| crystal | functional | remark | ΔG<sub>ads</sub> (harmonic approximation, 200 °C, 10 Pa) [eV] | ΔG<sub>ads</sub> (harmonic approximation, 300 °C, 10 Pa) [eV] | ΔG<sub>ads</sub> (harmonic approximation, 400 °C, 10 Pa) [eV] |
|---|---|---|---|---|---|
| cyclo[CH2CH2CH2CH2CH2CH2CH2CH2] adsorbed on Al/Cu-terminated θ-CuAl2(101) | optB88-vdW//rev-vdW-DF2 | the same calculation in rev-vdW-DF2 missed its lab check on binding energies | 0.58 | 0.83 | 1.07 |